First-principles data

When a nanosheet of 1T-tin disulfide (number of layers: 2) is calculated with r2SCAN+D3(BJ), the VBM depth below vacuum is 7.07 eV. When SnS2 (P-3m1) is measured, the ionisation energy is 6.44 eV (single crystal, 300 K, slight surface contamination, possible band bending, XPS).

We ran PBEsol on the (001) face of orthorhombic Na3Ca2BiO6 (#70) (14.9 Å thick film) and found that its VBM depth below vacuum is 4.24 eV.

When the (010) surface of CoPTe (Pca21) (11.6 Å film) is calculated with TM, the VBM depth below vacuum is 4.93 eV.

We ran PBEsol on a thin (110)-oriented layer of aluminum selenide (thickness of about 7 Å, with substitution of the outermost Se by Te) and found that its VBM depth below vacuum is 5.61 eV.

When a nanosheet of HfTiS2Se2 is calculated with r2SCAN, the VBM depth below vacuum is 5.86 eV.

We ran HSE06 on the (001) face of monoclinic IrInO4 (#13) (10.6 Å thick film) and found that its VBM depth below vacuum is 6.65 eV.

When a nanosheet of monoclinic ordered PdSe0.5S1.5 (#7) (1-layer) is calculated with r2SCAN, the VBM depth below vacuum is 5.46 eV.

When the (001) face of tetragonal cadmium diarsenide (#92) (15.4 Å thick film) is calculated with r2SCAN+D3(BJ), the VBM depth below vacuum is 4.76 eV.

We ran HSE06 on the (110) face of tetragonal YScIn2N4 (#99) (4.7 Å thick film) and found that its VBM depth below vacuum is 4.15 eV.

When the (110) face of monoclinic In2Te (#12) (8.2 Å thick film) is calculated with HSE06, the VBM depth below vacuum is 4.57 eV.

We ran r2SCAN on the (100) face of tetragonal Ga3Al2As2Sb3 (#119) (8.4 Å thick film) (remark: doubtful: the cells may differ in a second way, such as a distortion that only some of them made, so their differences needn't come from the stated change) and found that its VBM depth below vacuum is 4.92 eV.

We ran r2SCAN on the (010) face of orthorhombic SrCuCo2F8 (#65) (10.8 Å thick film) and found that its VBM depth below vacuum is 5.67 eV.